DFT results

Crystal	Space group	Case	Method	Remark	Result
CoNiCu2	P4mm	biaxial ε_∥ = -3.6%, (001) plane	LDA	-	theoretical energy gap 0.00 eV
ordered In0.5Ga0.5S0.5Se0.5	-	two-dimensional crystal, under an in-plane biaxial strain of +1.5%	GGA-PBEsol	-	EA 4.65 eV
In6SbAs5	P3m1	-3% uniaxial strain along [0001]	r²SCANh	doubtful: the run may have ended in a false, metastable or unconverged electronic or spin state	theoretical direct gap E_g,dir 0.169 eV
SnVGe2	Pmm2	-	MACE-MPA-0 (machine-learned potential)	-	average volume per atom 23.3 A^3/atom
ordered Sn0.5Ge0.5O	P4/nmm	-	rev-vdW-DF2	-	a 3.730 Å; c-axis length 9.278 Å; mass density 5.746 g cm⁻³; mean nearest-neighbor separation 2.143 Å
HfWVC3	P-3m1	P-3m1 order with 0% unlike pairs	RPBE	-	D(E) averaged from about 0.4 eV below to about 0.4 eV above E_F 0.439 states/eV per atom
ordered Hg0.25Zn0.75S	P3m1	biaxial ε_∥ = +1.5%, (0001) plane	r²SCAN	-	electron effective mass 0.15 m_0
ordered Mg0.5Zn0.5O	R-3m	biaxial ε_∥ = -1.5%, (0001) plane	LDA	-	out-of-plane strain ε_⊥ for the (0001) orientation 0.985 %